{"formula": "hcp Ba", "case": "(10-10) surface plane, 3.8 Å film", "observed": "Ba (Im-3m): work function 2.51 eV (average of reported values)", "xc": "HSE03", "E_vac − EF [eV]": 2.38}
{"formula": "Ba1 Co1 O8 S2", "sg": "C2/m, #12", "xc": "r²SCANh", "calculated maximum gap around the Fermi energy [eV]": 3.647, "calculated energy separation between the highest filled and lowest empty states [eV]": 3.647, "largest atomic spin magnetic moment [μ_B]": 2.701}
{"formula": "S2 Tl1 Yb1", "sg": "R-3m, #166", "case": "neutral H_{i}, 28-atom cell", "xc": "r2SCAN", "average DOS within approximately ±0.4 eV of the Fermi level [states/eV per atom]": 0.344}
{"formula": "Al3 Cu1 Ru2", "sg": "P4/mmm, #123", "xc": "LDA", "average DOS within approximately ±0.4 eV of the Fermi level [states/eV per atom]": 0.404}
{"formula": "Se5 Te1", "sg": "C2, #5", "case": "(100) surface plane, 5.3 Å film", "xc": "rev-vdW-DF2", "remark": "doubtful: it includes the strain energy of another functional's geometry", "surface formation energy [J/m²]": 0.35}
{"formula": "MgCd2STe2", "sg": "Imm2", "xc": "r2SCAN", "calculated energy gap [eV]": 1.53}
{"formula": "Co5 Ga3 Sn2", "sg": "P21/m, #11", "case": "neutral Sn_{i}, 40-atom cell, from the pure elements", "xc": "PBEsol", "remark": "doubtful: it relaxed to a cell whose proportions differ from the given one's by over 8%", "defect formation energy [eV]": 1.36}
{"formula": "Bi1 In2 Ni4 Sn5", "sg": "P-42m, #111", "xc": "PBEsol+DMFT", "largest long-lived d-shell local moment in the paramagnetic state [μ_B]": 0.045, "largest equal-time local magnetic moment of any d shell [μ_B]": 0.944, "quasiparticle mass enhancement": 1.125}
{"formula": "As1 Ba2 O6 Sc1", "sg": "Fm-3m, #225", "case": "F_{O}, 1 in 24", "xc": "PBEsol", "remark": "doubtful", "substitution energy [eV]": -0.10}
{"formula": "Hf2GaAl3", "sg": "R-3m", "case": "neutral Hf-on-Ga antisite, 24-atom cell", "xc": "r2SCAN", "average DOS within approximately ±0.4 eV of the Fermi level [states/eV per atom]": 0.425}
{"formula": "N3 W1 Y1", "sg": "C2/m, #12", "case": "(010) surface plane, 5.3 Å film", "xc": "r²SCAN+SOC", "ionization potential [eV]": 5.12}
{"formula": "Mg2GeSiN4", "sg": "Pmn21", "case": "Fe substituting for Si, 1 in 4", "xc": "r2SCAN", "net spin magnetic moment per cell [μ_B]": 4, "largest atomic spin magnetic moment [μ_B]": 3.046}
{"formula": "Nb5 S2", "sg": "P-1, #2", "case": "neutral S_{Nb} (13-fold site), 28-atom cell, Nb-rich", "xc": "HSE06", "remark": "doubtful: it includes the strain energy of another functional's geometry", "defect formation energy [eV]": 2.65}
{"formula": "Ir2 La1 Sc1 Ti1", "sg": "I-4m2, #119", "xc": "MACE-MPA-0 (machine-learned potential)", "formation energy from the elements [eV atom⁻¹]": -0.79}
{"formula": "Hf4CuZn", "sg": "P4/mcc", "case": "neutral Hf-on-Cu antisite, 24-atom cell", "xc": "HSE06", "average DOS within approximately ±0.4 eV of the Fermi level [states/eV per atom]": 0.720}
{"formula": "RbKSc2As2O", "sg": "I4mm", "xc": "r2SCAN", "lattice constant a [Å]": 4.372, "cell parameter along the c axis [Å]": 17.56, "density [g/cm^3]": 3.765, "mean nearest-neighbor separation [Å]": 2.640, "shortest interatomic contact [Å]": 2.186}
{"formula": "Cu2 Ga9 Sc3", "sg": "Immm, #71", "case": "Y_{Sc} (next to 12 Ga), 16.7% Y", "xc": "optB88-vdW", "average DOS within approximately ±0.4 eV of the Fermi level [states/eV per atom]": 0.356}
{"formula": "Sr3BiS4", "sg": "I4/mmm", "case": "(100) surface, 15.0 Å film", "xc": "PBEsol", "remark": "doubtful", "E_vac − EF [eV]": 2.21}
{"formula": "LiNbO3-type ZnSnO3", "xc": "PBEsol", "Hill shear modulus [GPa]": 76.53, "aggregate Young's modulus Y (VRH) [GPa]": 201.5, "stiffness matrix element C11 [GPa]": 313.6, "stiffness matrix element C12 [GPa]": 150.3, "stiffness matrix element C13 [GPa]": 122.3, "stiffness matrix element C33 [GPa]": 249.5}
{"formula": "Fe1 Ge2 Mn1 Y1", "sg": "I-4m2, #119", "case": "(100) surface plane, 7.8 Å film", "xc": "MS-B86bl", "magnetic moment [Bohr magnetons per atom]": 1.11}
{"formula": "Ir4NbSn7", "sg": "Amm2", "case": "middle pair", "xc": "optB88-vdW", "remark": "doubtful: it includes the strain energy of another functional's geometry", "pair association energy (negative favors association) [eV]": 0.291}
{"formula": "Al1 Ga1 N4 Sc2", "sg": "P2/m, #10", "case": "In_{Al}, 1 in 4", "xc": "LDA", "remark": "doubtful: it includes the strain energy of another functional's geometry", "substitution energy [eV]": 3.56}
{"formula": "Ag2 In3 La3 Rh1", "sg": "P-62m, #189", "case": "(10-10) surface plane, 13.0 Å film", "xc": "HSE06", "average DOS within approximately ±0.2 eV of the Fermi level [states/eV per atom]": 0.668}
{"formula": "WTiSiGe3", "sg": "C2", "case": "(100) surface, 4.2 Å film", "xc": "r2SCAN", "mean nearest-neighbor separation [Å]": 2.605, "geometric slab thickness excluding atomic radii [Å]": 3.121, "shortest interatomic contact [Å]": 2.538}
{"formula": "Pt1 S4 V1", "sg": "C2/m, #12", "case": "two-dimensional structure, 1 layer", "xc": "r²SCAN+rVV10", "formation energy from the elements [eV atom⁻¹]": -0.71}
{"formula": "Ge4 Ir1 Pt3 Sc2", "sg": "C222, #21", "case": "Sn_{Ge} (site 1 of 3), 1 in 12", "xc": "LDA", "average DOS within approximately ±0.4 eV of the Fermi level [states/eV per atom]": 0.456}
{"formula": "MgScIr2Ga2", "sg": "P-3m1", "xc": "PBEsol", "incompressibility [GPa]": 130}
{"formula": "As7 Ga8 N1", "sg": "R3, #146", "case": "neutral V_{Ga} (site 3 of 4), 32-atom cell, from the pure elements", "xc": "PET-OMAD-S (machine-learned potential)", "defect formation energy [eV]": 1.54}
{"formula": "Ge2 Ni2 Zr1", "sg": "P4/nmm, #129", "case": "(100) surface plane, 3.8 Å film", "xc": "PBEsol", "surface formation energy [J/m²]": 1.59}
{"formula": "As3 Ga2 In6 N5", "sg": "P3m1, #156", "case": "neutral V_{In} (site 3 of 6), 48-atom cell, from the pure elements", "xc": "BEEF-vdW", "remark": "doubtful: it includes the strain energy of another functional's geometry", "defect formation energy [eV]": 4.32}
{"formula": "ordered WSe0.5Te1.5", "sg": "P2/m, #10", "case": "two-dimensional structure, 2 layers", "xc": "TASK", "ionization potential [eV]": 4.39}
{"formula": "CsMgTlCl6", "sg": "P312", "case": "(11-20) surface, 6.6 Å film", "xc": "LDA", "ionization potential [eV]": 7.09}